Computed values

Calculations on monoclinic MgNiP<sub>2</sub>O<sub>7</sub> (space group C2, #5) with HSE06, on the structure from r²SCAN+U yield a high-frequency dielectric constant ε<sub>∞</sub> of 2.85.
With r²SCAN, we obtain for D019 Mn3Ga (space group P63/mmc) a formation energy from the elements of -0.15 eV per atom.
Calculations on orthorhombic Sc<sub>7</sub>In<sub>3</sub> (space group Cmmm, #65) with r²SCAN+rVV10 yield a mean atomic volume of 22.9 Å3/atom.
With DD-r²SCANH with spin-orbit coupling, we obtain for BeGeAsP (space group Cc) a DD-r²SCANH direct–fundamental gap difference E<sub>g</sub>,dir − E<sub>g</sub> of 0.41 eV.
Calculations on Ga4SiO8 (space group C2/m) with r²SCAN yield a κ<sub>lat</sub> along the a axis at 300 K from the phonon Boltzmann equation in r2SCAN of 7.59 W/(m·K), a lattice contribution to the thermal conductivity along b at 300 K (Boltzmann transport, r2SCAN meta-GGA) of 16.26 W/(m·K), a r2SCAN BTE lattice thermal conductivity along c at 300 K of 9.76 W/(m·K), a phonon mean free path at which the normalized cumulative κ<sub>L</sub> reaches 0.5 (BTE with r2SCAN, T = 300 K) of 37.0 nm, a directionally averaged lattice thermal conductivity κ<sub>l</sub> at 300 K for a monoisotopic composition (Peierls–Boltzmann equation, r2SCAN) of 11.40 W/(m·K) and a τ<sub>4ph</sub>⁻¹/τ<sub>tot</sub>⁻¹ for heat-carrying modes (r2SCAN-BTE, T = 300 K) of 5.5 %.
Calculations on rhombohedral InGeS (space group R-3m, #166) with vdW-DF3-opt2 yield a magnetization M of 0.00 μB per atom.
Calculations on Rb2MgGeTe4 (space group I-42m) with r²SCAN+rVV10 yield a modulus of rigidity of 12 GPa and an E-modulus of 30 GPa.
Calculations on tetragonal CuGa<sub>3</sub>As<sub>2</sub>Te<sub>2</sub> (space group P-4m2, #115) with r²SCAN yield a bulk modulus K of 63 GPa.